DFT results

With r²SCAN, we obtain for the orthorhombic TaHfN3(110) surface (space group Pnma, orthorhombic) (remark: on (110), next to Hf and N) a r2SCAN H2(g) dissociative chemisorption barrier of 0.8 eV, a r2SCAN H2* dissociation barrier of 0.89 eV and a r2SCAN transition-state energy for H2 dissociation of 0.80 eV. With a fit to the RPA's screening (on r2SCAN's bands), we obtain for orthorhombic LiRbO (space group Pnma, orthorhombic) a range-separation parameter of the model dielectric function of 1.27 Å⁻¹. Calculations on weberite-type TaLa3O7 with HSE06 yield a theoretical band gap of 5.03 eV. Experimentally, TaLa3O7 (Cmcm) has a band gap of 4.6 eV (orthorhombic weberite). With r²SCAN, we obtain for tetragonal GaZn2AgTe4 (space group I-42m, tetragonal) a G-modulus of 21 GPa and an elastic modulus (E) of 56 GPa. Calculations on Zn on In's site in In6WO12 (space group R-3) with derived from HSE06, and from the study of a defect (r2SCAN, against HSE06's band edges) yield a distance from the dopant's acceptor transition level to the nearer of the VBM and CBM of 1.26 eV. With r2SCAN+rVV10, we obtain for the (01-3) surface of Pb6Y2HfSn2Te13 (space group P-1) a surface formation energy of 0.35 J m⁻². With r²SCAN, we obtain for orthorhombic perovskite strontium hafnium oxide (space group Pnma, orthorhombic) a self-trapped hole (STH) binding energy of 0.56 eV and a self-trapped hole level depth of 1.63 eV. Calculations on the tetragonal Ni4H3(112) surface (space group I4/mmm, tetragonal) with r²SCAN (remark: on (112), next to Ni) yield a r2SCAN CO2* dissociation barrier of 0.44 eV, a r2SCAN transition-state energy for CO2 dissociation of 0.26 eV and a CO2 dissociated-state energy with the fragments next to each other (r2SCAN meta-GGA) of -1.20 eV. With HSE06, we obtain for Li3CuGa4Si8O24 (space group P1) a theoretical band gap of 3.42 eV. With r²SCAN, we obtain for the (100) surface of rutile HfO2 (space group P42/mnm) (remark: on (100), nearest to Hf and O) a r2SCAN H2(g) dissociative chemisorption barrier of 0.62 eV, a r2SCAN H2* dissociation barrier of 0.83 eV, a r2SCAN transition-state energy for H2 dissociation of 0.62 eV and a H2 dissociated-state energy with the fragments next to each other (r2SCAN meta-GGA) of 0.31 eV. With r²SCAN, we obtain for the cubic dicobalt phosphide(110) surface (space group Fm-3m, cubic) (remark: on (110), nearest to Co) a r2SCAN H2O* dissociation barrier of 0.25 eV, a r2SCAN transition-state energy for H2O dissociation of -0.33 eV and a H2O dissociated-state energy with the fragments next to each other (r2SCAN meta-GGA) of -1.82 eV. With r²SCAN, we obtain for monoclinic HgPdMn (space group Cc, monoclinic) a formation energy per atom of -0.23 eV/atom. With vdW-DF-cx, we obtain for 3R-tantalum(IV) sulfide (space group R3m, rhombohedral) a magnetic moment per atom of 0.00 μB per atom. With r²SCAN, we obtain for SrGa2(SeO3)4 (space group P-1) an ion-clamped dielectric constant (r²SCAN) of 3.42. With r2SCAN+U+rVV10, we obtain for rhombohedral Cu15O8 (space group R-3m, rhombohedral) (remark: the magnetic order is undecided) a magnetic moment per atom of 0.04 μB per atom. With r²SCAN, we obtain for a neutral Zn vacancy defect (VZn) in triclinic Be2Zn23S24 (space group P1, triclinic) (at the Zn-rich extreme) a formation energy of 0.61 eV.